Calculated properties

Calculations on Rb3OF (C2/c) with r2SCAN+rVV10 yield a volume per atom of 28.4 Å³/atom.
Calculations on InFe₂Cl₈ (Cm) with hybrid DFT (HSE06) yield a theoretical direct band gap of 1.36 eV.
With r2SCAN+rVV10, we obtain for GaPSe₄ (P4̄2c) a shortest P–Se bond length of 2.24 Å and a shortest Ga–Se bond length of 2.41 Å.
Calculations on In₆Au₃Ba₂ (P6̄2m) with DFT (r2SCAN) yield a small-sphere absorption in water over the 400–700 nm range of 18 μm²/μm³ and a small-sphere absorption in water over the 700–1350 nm range of 5.2 μm²/μm³.
Calculations on SrBi2S4 (Pnma) with r2SCAN+rVV10 yield a shear modulus of 22.1 GPa, a modulus of elasticity of 57.4 GPa, a transverse contraction ratio of 0.30, a density ρ of 5.86 g/cm³, a bulk modulus (K) of 42.7 GPa and a universal anisotropy index (5G_V/GR + KV/KR − 6) of 1.0.
With DFT (r2SCAN), we obtain for Pt₉PdSb₂ (P4/mmm) a DOS at EF with SOC of 0.72 per eV per atom.
With r2SCAN+U, we obtain for MnTi2GeO6 (R3) a 4p orbital population per Ge atom (occupied states) of 1.1, a mean energy of the filled germanium 4p states measured from the valence band edge of -4.94 eV, a 2p orbital population per O atom (occupied states) of 5.0 and a mean energy of the filled oxygen 2p states measured from the valence band edge of -4.39 eV.
Calculations on KLaSiC₄N₈ (P2₁2₁2) with DFT (r2SCAN) yield a zz component of the K electric-field-gradient tensor in its principal axis system of -2.14 ×10²¹ V/m², a (Vxx − Vyy)/Vzz at the K site of 0.47, a K NQCC (absolute value) of 3.12 MHz, a max. NQR freq. (K) of 1.61 MHz, a zz component of the La electric-field-gradient tensor in its principal axis system of -4.68 ×10²¹ V/m² and a (Vxx − Vyy)/Vzz at the La site of 0.65.
Calculations on RuMoY (Imma) with DFT (r2SCAN) yield a plasma frequency of 4.77 eV, a √⟨v_F²⟩ of 4.27 ×10⁵ m/s, a ρ·λ of 10.0 ×10⁻¹⁶ Ω m², a ħω_p,min of 4.21 eV, a largest principal plasma frequency of 5.26 eV and a product of bulk resistivity and mean free path (ρ0λ) along the optimal axis of 8.13 ×10⁻¹⁶ Ω m².
Calculations on La2AuTe4 (P21/m) with r2SCAN+rVV10 yield a volume per atom of 31.0 Å³/atom.
With DFT (r2SCAN), we obtain for SnMg₂S₄ (P4₁22) an electron band mass of 0.68 m0.
Calculations on In₃Pd₂RhLa₃ (P6̄2m) with DFT (r2SCAN) yield a compression modulus of 83 GPa.
With DFT (r2SCAN), we obtain for AgGe₂SiP₄ (Fmm2) an elastic modulus c44 of 54.1 GPa, an elastic modulus c55 of 49.9 GPa and an elastic modulus c66 of 34.2 GPa.
Calculations on Cu₂Pt₃Pd₂ (C2/m) with DFT (r2SCAN) yield an absorptive part of the interband relative permittivity at 3 eV of 11 and an absorptive part of the interband relative permittivity at 5 eV of 5.2.
With DFT (r2SCAN), we obtain for CuTbAs₂ (P4/nmm) a shortest Cu–As bond length of 2.49 Å, a shortest As–As bond length of 2.75 Å and a shortest Tb–As bond length of 2.95 Å.
With r2SCAN+rVV10 shifted to the HSE06 gap, we obtain for SrAsSe3 (P21/c) a theoretical onset–gap separation (E_onset − E_gap) of 0.19 eV, a direct optical absorption onset E_onset at 10 μm⁻¹ of 2.64 eV, an α_dir(589 nm) of 0.00 per μm and an ideal solar cell efficiency η (thickness L = 0.5 μm, direct absorption) of 10.7 %.